With HSE06-D3(BJ) on r²SCAN+rVV10 geometries, we obtain for 8-layer MoSe2 with AbA BcB CaC AbA BcB CaC AbA BcB stacking (stacking notation starts at the bottom, capitals mark anions) (remark: not checked against measurements) a potential step ΔV (upper minus lower vacuum) of -335.6 mV and a P_2D (out of plane, positive upward) of -2.971 pC/m. Calculations on a 5-layer stack of WSe2 in AbA BcB CaC AbA BaB stacking (stacking notation starts at the bottom, capitals mark anions) with HSE06-D3(BJ) on r²SCAN+rVV10 geometries (remark: not checked against measurements) yield a potential step ΔV (upper minus lower vacuum) of -137.3 mV and a P_2D (out of plane, positive upward) of -1.216 pC/m. Calculations on a bilayer of WSSe (Se-W-S from the bottom) on WSe2 in AbA AcA stacking (registry given bottom first, anions in caps, strained to a shared lattice constant a) with HSE06-D3(BJ) on r²SCAN+rVV10 geometries (remark: not checked against measurements) yield a potential step ΔV (upper minus lower vacuum) of -731.2 mV. Calculations on a parallel bilayer of HfS2 on ZrS2 in AbC BcA stacking (sites lettered from the bottom, anions in capitals, strained to a common lattice) with rev-vdW-DF2 (remark: not checked against measurements) yield a potential step ΔV (upper minus lower vacuum) of 16.8 mV, a rigid-layer shear (C) mode frequency of 10.9 cm^-1 and a rigid-layer compressional mode frequency of 34.7 cm^-1. With rev-vdW-DF2, we obtain for an AbA-BaB-stacked bilayer of Janus H-MoSTe (Te-Mo-S, bottom to top) on WSe2 (registry given bottom first, anions in caps, strained to a shared lattice constant a) (remark: not checked against measurements) a potential step ΔV (upper minus lower vacuum) of -1373.2 mV, a rigid-layer shear (C) mode frequency of 18.4 cm^-1 and a rigid-layer compressional mode frequency of 28.7 cm^-1. Calculations on a 4-layer stack of BN in Ab Bc Cb Ba stacking (sites lettered from the bottom, anions in capitals) with HSE06-D3(BJ) on r²SCAN+rVV10 geometries (remark: not checked against measurements) yield a potential step ΔV (upper minus lower vacuum) of 227.5 mV and a P_2D (out of plane, positive upward) of 2.014 pC/m. Calculations on a 5-layer stack of WS2 in AbA BaB AcA BaB AbA stacking (sites lettered from the bottom, anions in capitals) with HSE06-D3(BJ) on r²SCAN+rVV10 geometries (remark: not checked against measurements) yield a potential step ΔV (upper minus lower vacuum) of 0.0 mV and a P_2D (out of plane, positive upward) of 0.000 pC/m. With rev-vdW-DF2, we obtain for an antiparallel-stacked PtSe2 bilayer in the AbC AcB configuration (compressive normal stress of 2 GPa across the layers, letters run bottom to top, capital letters denote anions) (remark: not checked against measurements) a potential step ΔV (upper minus lower vacuum) of 107.3 mV, a rigid-layer shear (C) mode frequency of 23.0 cm^-1, a rigid-layer compressional mode frequency of 38.1 cm^-1 and a difference in mean electrostatic potential at the atomic sites (upper layer minus lower) of 91.5 mV. Calculations on a bilayer of WSSe (S-W-Se from the bottom) on MoSe2 midway between AbA BcB and AbA CaC stacking (registry given bottom first, anions in caps, strained to a shared lattice constant a) with optB86b-vdW (remark: not checked against measurements) yield a potential step ΔV (upper minus lower vacuum) of 666.4 mV. With rev-vdW-DF2 in Quantum ESPRESSO on VASP's geometries, we obtain for a bilayer of α-In2Se3 (fourfold side down) on α-In2Se3 (fourfold side up) in AcBbA BaAcB stacking (stacking notation starts at the bottom, capitals mark anions) (remark: not checked against measurements) a potential step ΔV (upper minus lower vacuum) of 0.3 mV. Calculations on bilayer 3R-MoS2 with stacking sequence AbA-BcB from bottom to top (+2% in-plane biaxial strain, sites labeled bottom to top, uppercase for anions and lowercase for cations) with rev-vdW-DF2 (remark: not checked against measurements) yield a potential step ΔV (upper minus lower vacuum) of -69.3 mV, a rigid-layer shear (C) mode frequency of 23.2 cm^-1, a rigid-layer compressional mode frequency of 37.8 cm^-1, a K-point splitting of the top two valence bands of 75 meV and a difference in mean electrostatic potential at the atomic sites (upper layer minus lower) of -68.0 mV. Calculations on a parallel bilayer of WS2 on MoS2 in AbA AbA stacking (sites lettered from the bottom, anions in capitals, strained to a common lattice) with rev-vdW-DF2 (remark: not checked against measurements) yield a potential step ΔV (upper minus lower vacuum) of 15.6 mV. Calculations on an untwisted (0°) InSe bilayer with AbbA BccB interlayer registry (compressive normal stress of 4 GPa across the layers, letters run bottom to top, capital letters denote anions) with HSE06-D3(BJ) on r²SCAN+rVV10 geometries (remark: not checked against measurements) yield a potential step ΔV (upper minus lower vacuum) of -1.6 mV. Calculations on a parallel bilayer of PtSe2 on SnS2 in AbC CaB stacking (registry given bottom first, anions in caps, strained to a shared lattice constant a) with optB86b-vdW (remark: not checked against measurements) yield a potential step ΔV (upper minus lower vacuum) of -40.2 mV. With optB86b-vdW, we obtain for an antiparallel bilayer of MoSe2 on WSe2 in AbA AcA stacking (registry given bottom first, anions in caps, strained to a shared lattice constant a) (remark: not checked against measurements) a potential step ΔV (upper minus lower vacuum) of -19.7 mV. With rev-vdW-DF2, we obtain for a bilayer of MoSSe (Se-Mo-S from the bottom) on MoSe2 in AbA BcB stacking (sites lettered from the bottom, anions in capitals, strained to a common lattice) (remark: not checked against measurements) a potential step ΔV (upper minus lower vacuum) of -786.9 mV, a rigid-layer shear (C) mode frequency of 18.2 cm^-1 and a rigid-layer compressional mode frequency of 30.8 cm^-1. With HSE06-D3(BJ) on r²SCAN+rVV10 geometries, we obtain for an antiparallel bilayer of PtSe2 on HfS2 in AbC CbA stacking (registry given bottom first, anions in caps, strained to a shared lattice constant a) (remark: not checked against measurements) a potential step ΔV (upper minus lower vacuum) of 71.8 mV. With optB86b-vdW, we obtain for a bilayer of α-In2Se3-type Ga2Se3 (fourfold side down) in AbBcA CaAbC stacking (stacking notation starts at the bottom, capitals mark anions) (remark: not checked against measurements; rough, as the gap is nearly or fully closed) a potential step ΔV (upper minus lower vacuum) of -2022.2 mV, a rigid-layer shear (C) mode frequency of 11.6 cm^-1 and a rigid-layer compressional mode frequency of 23.1 cm^-1. Calculations on a bilayer of WSSe (S-W-Se from the bottom) midway between AbA BaB and AbA CbC stacking (sites lettered from the bottom, anions in capitals) with HSE06-D3(BJ) on r²SCAN+rVV10 geometries (remark: not checked against measurements) yield a potential step ΔV (upper minus lower vacuum) of 1444.5 mV. With HSE06-D3(BJ) on r²SCAN+rVV10 geometries, we obtain for an antiparallel bilayer of boron phosphide on WS2 in AbA Ba stacking (registry given bottom first, anions in caps, strained to a shared lattice constant a) (remark: not checked against measurements) a potential step ΔV (upper minus lower vacuum) of 58.0 mV. Calculations on a stack of α-In2Se3-type In2S3 (fourfold side down), α-In2Se3-type In2S3 (fourfold side up) and α-In2Se3-type In2S3 (fourfold side down) (bottom to top) in AbBcA BaCcB CaAbC stacking (stacking notation starts at the bottom, capitals mark anions) with HSE06-D3(BJ) on r²SCAN+rVV10 geometries (remark: not checked against measurements) yield a potential step ΔV (upper minus lower vacuum) of -1682.5 mV and a P_2D (out of plane, positive upward) of -14.897 pC/m. Calculations on a bilayer of GaSe-type In2SSe (Se-In-In-S from the bottom) on InSe in AbbA CbbC stacking (registry given bottom first, anions in caps, strained to a shared lattice constant a) with rev-vdW-DF2 (remark: not checked against measurements) yield a potential step ΔV (upper minus lower vacuum) of -231.5 mV, a rigid-layer shear (C) mode frequency of 14.1 cm^-1 and a rigid-layer compressional mode frequency of 22.8 cm^-1. With optB86b-vdW, we obtain for an antiparallel-stacked ZrSe2 bilayer in the AbC AcB configuration (+2% in-plane biaxial strain, sites labeled bottom to top, uppercase for anions and lowercase for cations) (remark: not checked against measurements) a potential step ΔV (upper minus lower vacuum) of 69.7 mV, a rigid-layer shear (C) mode frequency of 13.5 cm^-1, a rigid-layer compressional mode frequency of 31.6 cm^-1 and a difference in mean electrostatic potential at the atomic sites (upper layer minus lower) of 59.1 mV. Calculations on a parallel bilayer of ZrS2 on GaSe in AbbA BcA stacking (sites lettered from the bottom, anions in capitals, strained to a common lattice) with optB86b-vdW (remark: not checked against measurements) yield a potential step ΔV (upper minus lower vacuum) of -74.0 mV, a rigid-layer shear (C) mode frequency of 16.3 cm^-1 and a rigid-layer compressional mode frequency of 33.4 cm^-1.